Formula; Space group; Case; Theory; Remark; E_form [eV]
Pd2O3 (palladium oxide); Cmmm; neutral palladium self-interstitial, in the palladium-rich limit, using a cell of 30 atoms; SG4; doubtful: it includes the strain energy of another functional's geometry; 2.5
Sc-Pd-Ga compound Sc4PdGa3; Pmm2; neutral gallium vacancy (site 3 of 3), 32-atom host supercell, chemical potentials taken from the elemental phases; DFT-PBEsol; -; 2.2
Mg3TiTa3N8 (magnesium titanium tantalum nitride); R-3m; neutral magnesium self-interstitial, 30-atom host supercell, chemical potentials taken from the elemental phases; rev-vdW-DF2; doubtful: it includes the strain energy of another functional's geometry; -2.8
Ru-Ni-Ga-Al compound RuNiGaAl; Pmmm; neutral nickel on the aluminum site, 32-atom host supercell, chemical potentials taken from the elemental phases; DFT-r2SCAN; -; 1.7
Sr-Pd-In compound SrPdIn; P-6m2; neutral strontium vacancy, 36-atom host supercell, chemical potentials taken from the elemental phases; BEEF-vdW; doubtful: it includes the strain energy of another functional's geometry; 2.3
MgCdZn2Te4 (magnesium cadmium zinc telluride); I-4; neutral magnesium vacancy, 40-atom host supercell, chemical potentials taken from the elemental phases; DFT-PBEsol; doubtful; 3.2
Ca3AuAl3Ge2 (calcium gold aluminum germanide); P31m; neutral germanium on the aluminum site, 27-atom host supercell, chemical potentials taken from the elemental phases; DFT-PBEsol; -; 0.5
YInSe2 (yttrium indium selenide); R3m; neutral yttrium vacancy, 28-atom host supercell, chemical potentials taken from the elemental phases; DFT (LDA); doubtful: it includes the strain energy of another functional's geometry; 4.7